Computed values

Ta5Ga3 [I4/mcm] by HSE → theoretical band gap E_g 0.00 eV
(110)-oriented MnP-type PtGe surface [Pnma], 4.7 Å thick layer by WC → theoretical band gap E_g 0.00 eV [experiment: bulk PtGe (B31, Pnma): band gap 0 eV (a metal, no gap)]
W3B2 [P4/mbm] by GGA-PBEsol → theoretical band gap E_g 0.00 eV
Pd2Zn5 [P4/mbm] by r²SCAN → theoretical band gap E_g 0.00 eV
(100)-oriented MnNiP surface [P4/nmm], 8.4 Å thick layer by HSE → theoretical band gap E_g 0.00 eV
Ta4Nb3 [C2/m] by GGA-PBEsol → theoretical band gap E_g 0.00 eV
Sr4Al5Ga [Amm2] by BLYP → theoretical band gap E_g 0.00 eV
(110)-oriented CaRhN surface [P4/mmm], 12.6 Å thick layer by HSE → theoretical band gap E_g 0.00 eV
(100)-oriented Nb4W5 surface [I4/mmm], 9.6 Å thick layer by GGA-PBEsol → theoretical band gap E_g 0.00 eV
(010)-oriented Pt5NiGeSi2 surface [Amm2], 5.8 Å thick layer by PBEsol+DMFT → theoretical band gap E_g 0.00 eV
(110)-oriented La3AuS6 surface [P-1], 14.2 Å thick layer by EV93 → theoretical band gap E_g 0.95 eV
(001)-oriented CaRhP surface [P213], 6.1 Å thick layer by GGA-PBEsol → theoretical band gap E_g 0.00 eV